Computed values

r2SCAN + a Boltzmann-Landauer line model gives a polycrystalline L12 Al3Sc interconnect line with a 1 nm nonconducting liner (trench AR 2, 295 K, non-specular walls, grains one line-width long) (remark: not checked against measurements; some of the line model's inputs missed their lab checks; the comparison may favor copper; the grain boundaries' resistance may depend on the cell) a line resistance relative to a Cu line with a 2 nm liner, 10 nm wide trench of 2.47, a line resistance relative to a Cu line with a 2 nm liner, 20 nm wide trench of 3.31 and a line resistance relative to a Cu line with a 2 nm liner, 50 nm wide trench of 3.69.
r2SCAN + a Boltzmann-Landauer line model gives a polycrystalline CsCl-type NiAl interconnect line with no liner (trench AR 2, 295 K, non-specular walls, grains one line-width long) (remark: not checked against measurements; some of the line model's inputs missed their lab checks; the comparison may favor copper; the grain boundaries' resistance may not be converged; the grain boundaries' resistance may depend on the cell) a line resistance relative to a Cu line with a 2 nm liner, 10 nm wide trench of 0.876, a line resistance relative to a Cu line with a 2 nm liner, 20 nm wide trench of 1.64 and a line resistance relative to a Cu line with a 2 nm liner, 50 nm wide trench of 2.38.